Calculated properties

1. polar orthorhombic HfO₂ (Pca2₁), La_Hf–La_Hf complex, ground-state configuration in each charge state: r²SCAN (remark: the pair may not be bound; its two charges lie on unlike sites or axes; not checked against measurements) (0/2-) transition level above the valence band 0.20 eV, pressure coefficient of ε(0/-2) − EV 9 meV/GPa, pressure coefficient of EC − ε(0/-2) 2 meV/GPa
2. Ga3AlP4 (P-43m), Ag on Al's site, an ordered alloy: r2SCAN with HSE06 band edges + a polaron self-interaction correction (remark: may be too deep; less sure for a partly filled d or f shell; a charge may not be stable) (-/2-) double acceptor level above the valence band 1.05 eV, (-/2-) double acceptor level below the conduction band 1.23 eV
3. monoclinic Ga₂O₃, Mg_Ga–Va_Ga complex, on Ga bonded to 4 O at 1.84 Å on average and Ga bonded to 6 O at 2.00 Å on average, magnetization 2 μB per cell at charge -2 and 1 μB per cell at charge -3, not the lowest-energy form at charge -3: r²SCAN (remark: the pair isn't bound at some charges; its two charges lie on unlike sites; this method missed its lab check) (2-/3-) triple acceptor level above the valence band 1.75 eV, (2-/3-) triple acceptor level below the conduction band 1.27 eV
4. wurtzite GaN, Zn_Ga–Fᵢ complex, ground-state configuration in each charge state: HSE06 (remark: the pair may not be bound; not checked against measurements) (-/2-) double acceptor level above the valence band 1.45 eV, pressure coefficient of ε(-1/-2) − EV -5 meV/GPa, pressure coefficient of EC − ε(-1/-2) 43 meV/GPa
5. MgO (Fm-3m), Rh on Mg's site, in its lowest form at each charge: r²SCAN (remark: not checked against measurements) (+/0) donor level above the valence band 3.05 eV, pressure coefficient of ε(+1/0) − EV 17 meV/GPa, pressure coefficient of EC − ε(+1/0) 44 meV/GPa
6. HfZrO4 (P21), Cd on Hf's site, an ordered alloy: G0W0 from r2SCAN + r2SCAN relaxation energies (remark: a charge may not be stable; the host's gap may be too narrow; the carriers probably lie mostly on the host's atoms; not converged with the cell's size; not checked against measurements) acceptor ionization energy (0/-) 1.27 eV, (-/2-) double acceptor level above the valence band 0.78 eV
7. wurtzite AlN, W_Al center, total magnetization (μB): 1 for q = +2, 2 for q = +1: DD-r2SCAN (2+/+) double donor level above the valence band 2.63 eV, (2+/+) double donor level below the conduction band 4.02 eV